With HISS, we obtain for O-vacancy defect near the interface of an amorphous Al2O3 film on amorphous InGaZnO4 (site with 1 Ga and 2 In neighbors in amorphous InGaZnO4, 1.5 Å away from interface 1) (remark: one site in one model; the glass itself may hold the carrier; a nearby site is lower; a lower state of another sort isn't counted; the carrier is trapped on other atoms nearby; a lower structure may be missing; the same calculation in HSE06 missed its lab check) a +2/0 trap level above the valence band edge of amorphous InGaZnO4 of 3.32 eV.

With DFT-r2SCAN, we obtain for interstitial H near the interface of amorphous SiO2 on amorphous InGaZnO4 (1.9 Å into the amorphous InGaZnO4 from interface 2, bonded to 1 O at charge +1, bonded to 1 Zn at charge -1) (remark: one site in one model; one charge is only metastable; the glass itself may hold the carrier; the H stays a proton, with its electrons on the stack's own atoms; the same calculation in HSE06 missed its lab check) a 0/-1 trap level above the valence band edge of amorphous InGaZnO4 of 1.76 eV.